Simulation summary

At the HSE06 level, CdBrI [P-4m2] (cell parameters taken from HgBrI) shows a theoretical E_g^dir of 2.922 eV. At the PBEsol+SOC level, TiGe [F-43m] (on the lattice of SnGe) shows a theoretical bandgap energy of 0.3 eV. According to PBEsol, Si4CGe3 [Amm2] (uniaxial ε_[010] = +1.6%, ε_⊥ = 0) has an average nearest-neighbor distance ⟨d_NN⟩ of 2.177 angstrom, a minimum first-shell coordination distance d_min of Si of 2.003 angstrom and a first-shell Si bond distance (max.) of 2.318 angstrom. According to GW (G0W0@PBE), wurtzite MgO has a theoretical bandgap energy of 5.6 eV. When MgO (phase not stated) is measured, the band gap is 7.8 eV (bulk value, approximate). At the PBEsol level, VTl3Se4 [I-43m] shows an electron effective mass m* of 1.31 m0. At the MS2 level, rock-salt TaC [Fm-3m] shows an electronic DOS in a window of about ±0.2 eV centered on the Fermi energy of 0.306 states/eV per atom and an average Fermi velocity of 9.821 10⁵ m/s. According to LAK, PdNi [R-3m] (cell parameters taken from NiFe) has an electronic DOS in a window of about ±0.2 eV centered on the Fermi energy of 0.888 states/eV per atom, an average Fermi velocity of 4.138 10⁵ m/s, a degree of spin polarisation around E_F of -63.98 % and a largest on-site spin moment of 0.842 Bohr magnetons. At the HSE06@PBE level, SnGe2Te3 [Cm] (-3% biaxial (100) strain at constant perpendicular cell length) shows a theoretical E_g^dir of 0.209 eV. According to MEAM (force field), Ni5CoFe6 [P4/mmm] (biaxially strained by +1% in the (001) plane) has a ΔE vs. the undeformed cell of 2.015 meV per atom and a mean in-plane stress σ_∥ (positive = tensile) of 2.688 GPa. According to PBEsol, SnGe2N4 [Imma] (biaxially strained by +1% in the (001) plane) has a volume of 11 Å3/atom. At the PBE level, Co7W [Pmm2] (biaxially strained by +1.5% in the (100) plane) shows a net magnetization of 1.1 μB/atom. According to PBE, NbV3Li3O8 [C2/m] (biaxially strained by -3% in the (001) plane) has a theoretical bandgap energy of 0.0 eV. At the PBE+D3(BJ) level, a sheet of InGaS2 (on the lattice of InGaSe2) (remark: doubtful) shows an ionization potential (IP) of 6.2 eV. At the HSE06 level, Ti2SrGeO6 [P4/mmm] shows a theoretical E_g^dir of 3.648 eV. According to SevenNet-0 (machine-learned potential), Sc2GeSiO7 [Cm] has a lowest ω_opt(Γ) (< 0 if imaginary) of 91.31 1/cm. According to MACE-MPA-0 (machine-learned potential), Zn2HgO3 [C2] has a Hill shear modulus of 28.20 GPa, a polycrystalline Young's modulus (Hill) of 77.90 GPa, a Poisson's ratio ν_H in the Hill approximation of 0.381, a longitudinal sound speed in the polycrystalline material of 4.455 km s⁻¹, a polycrystalline transverse sound velocity of 1.954 km s⁻¹ and a Debye temperature (elastic) of 271.1 K.